Computed values

| crystal | symmetry | system | functional | remark | result |
|---|---|---|---|---|---|
| NaLiSrBr4 | #8 | under 3 GPa pressure | HSE06 | - | lattice parameter a 14.56 Å; b-axis lattice constant 4.282 Å; length of lattice vector c 6.589 Å; density ρ 3.793 g/cm³; mean NN distance 2.692 Å; shortest Na nearest-neighbour distance 2.727 Å |
| Sn3Ge4C | #156 | ε_[0001] = +1%, uniaxial | r2SCAN | - | lattice parameter a 4.042 Å; length of lattice vector c 13.66 Å; density ρ 5.657 g/cm³; mean NN distance 2.392 Å; shortest C nearest-neighbour distance 2.020 Å; maximum first-shell C–neighbour separation r_max 2.020 Å |
| AlBP2 | #156 | under 1.5 GPa pressure | r2SCAN | - | lattice parameter a 3.491 Å; length of lattice vector c 5.969 Å; density ρ 2.630 g/cm³; mean NN distance 2.080 Å; shortest Al nearest-neighbour distance 2.252 Å; maximum first-shell Al–neighbour separation r_max 2.363 Å |
| ZrRuAu2 | #123 | - | r2SCAN | - | lattice parameter a 3.920 Å; length of lattice vector c 4.396 Å; density ρ 14.41 g/cm³; mean NN distance 2.772 Å |
| V2Mn3Al | Cmmm | - | r2SCAN | doubtful | lattice parameter a 4.244 Å; b-axis lattice constant 12.73 Å; length of lattice vector c 3.035 Å; density ρ 5.946 g/cm³; mean NN distance 2.588 Å; shortest Mn nearest-neighbour distance 2.567 Å |
| LiSrZnF6 | #149 | -0.75% isotropic strain within the (0001) plane | r2SCAN | - | lattice parameter a 5.095 Å; length of lattice vector c 5.276 Å; density ρ 3.835 g/cm³; mean NN distance 1.996 Å; shortest Li nearest-neighbour distance 1.981 Å; maximum first-shell Li–neighbour separation r_max 1.981 Å |
| Ge5Si2C | P3m1 | +0.75% uniaxial strain along [11-20] | r2SCAN | - | lattice parameter a 3.791 Å; length of lattice vector c 12.41 Å; density ρ 4.614 g/cm³; mean NN distance 2.230 Å; shortest Ge nearest-neighbour distance 2.257 Å; maximum first-shell Ge–neighbour separation r_max 2.463 Å |
| NbMo2 | #63 | under 4 GPa pressure | r2SCAN | - | lattice parameter a 3.177 Å; b-axis lattice constant 13.54 Å; length of lattice vector c 4.489 Å; density ρ 9.798 g/cm³; mean NN distance 2.711 Å; shortest Nb nearest-neighbour distance 2.750 Å |
| Cd4Hg2STe5 | P3m1 | +1% biaxial strain in the (0001) plane | r2SCAN | - | lattice parameter a 4.616 Å; length of lattice vector c 22.14 Å; density ρ 6.182 g/cm³; mean NN distance 2.774 Å; shortest S nearest-neighbour distance 2.542 Å; maximum first-shell S–neighbour separation r_max 2.731 Å |
| GaTaO4 | #65 | ε_[010] = +3%, uniaxial | HSE06 | - | lattice parameter a 6.472 Å; b-axis lattice constant 6.895 Å; length of lattice vector c 3.000 Å; density ρ 7.808 g/cm³; mean NN distance 1.970 Å; shortest O nearest-neighbour distance 1.957 Å |
| Mg4ZnO5 | R-3m | at 3 GPa | r2SCAN | - | lattice parameter a 2.963 Å; length of lattice vector c 36.26 Å; density ρ 4.385 g/cm³; mean NN distance 2.088 Å; shortest O nearest-neighbour distance 2.076 Å; maximum first-shell O–neighbour separation r_max 2.124 Å |
| ZnSiN2 | #160 | - | r2SCAN+D3(BJ) | - | lattice parameter a 3.044 Å; length of lattice vector c 15.49 Å; density ρ 4.866 g/cm³; mean NN distance 1.770 Å; shortest Si nearest-neighbour distance 1.640 Å; maximum first-shell Si–neighbour separation r_max 1.640 Å |
| GeSiC2 | R3m | at 5 GPa | r2SCAN | - | lattice parameter a 3.127 Å; length of lattice vector c 16.04 Å; density ρ 4.577 g/cm³; mean NN distance 1.761 Å; shortest Si nearest-neighbour distance 1.912 Å; maximum first-shell Si–neighbour separation r_max 1.912 Å |
| Cs2AuGaH6 | #8 | - | PBEsol | - | lattice parameter a 8.506 Å; b-axis lattice constant 8.632 Å; length of lattice vector c 6.551 Å; density ρ 4.787 g/cm³; mean NN distance 1.873 Å; conventional unit cell angle β 129.0 ° |
| Sn3Ge11 | R3m | - | r2SCAN | - | lattice parameter a 4.157 Å; length of lattice vector c 71.33 Å; density ρ 5.390 g/cm³; mean NN distance 2.506 Å |
| GaAlB2P4 | Amm2 | -3% biaxial strain in the (001) plane | HSE06 | - | lattice parameter a 3.378 Å; b-axis lattice constant 6.751 Å; length of lattice vector c 10.55 Å; density ρ 3.344 g/cm³; mean NN distance 2.079 Å; shortest P nearest-neighbour distance 2.009 Å |